Computed values

Compound; Space group; Case; Functional; Remark; Result
bare, distorted (100) surface of cubic TaN; -; "surface Ta atom (bonded to 5 N and H, and to C of the adsorbate; 0.7 Å below the adsorbate-free surface's top heavy atom) beside intact adsorbed SiMe3(NHSiMe3), surface concentration Γ = 0.65 nm⁻²"; r2SCAN on r2SCAN+rVV10 geometries; "the thin slab distorts; the surface is metastable, as it has a lower form; at best metastable, as a reacted form is lower"; "atoms-in-molecules (AIM) charge on Ta in the ground state 1.76 e; final-state partial charge on Ta from Bader analysis, including the charge of the core hole 1.28 e"
tetragonal W2N (ditungsten nitride); I41/amd; interstitial tantalum diffusion; r2SCAN meta-GGA; -; "Bader charge on Ta at the saddle point 0.94 e; Ta magnetic moment at the saddle point 0.0 Bohr magnetons; saddle-point relaxation volume 28.6 Å³; shortest Ta–N separation in the transition-state geometry 2.11 Å; shortest Ta–W separation in the transition-state geometry 2.30 Å"
cubic Cu (copper); Fm-3m; tantalum substitutional (Ta(Cu)), 108 atoms in the defect-free supercell; r2SCAN meta-GGA; the lone B has another site of nearly the same energy; "net Bader charge of tantalum 1.16 e; shortest Ta-Cu interatomic distance 2.59 Å; distance of the tantalum atom from its nominal lattice position 0.00 Å; Ta coordination number (CN) 12; defect relaxation volume 7.9 Å³; isotropic elastic dipole P_iso 8.1 eV"
tantalum interstitial in amorphous MoN; -; initially placed in the largest voids and relaxed, averaged over sites; r2SCAN meta-GGA; a learned potential made the glass; "Bader effective charge of Ta at its stable site, positive for electron loss 2.13 e; volume enclosed by the zero-flux surfaces around Ta at its equilibrium site 11.2 Å³; μ(Ta) at the equilibrium site 0.0 Bohr magnetons; separation of the tantalum atom from its closest neighbor in the relaxed state 2.01 Å"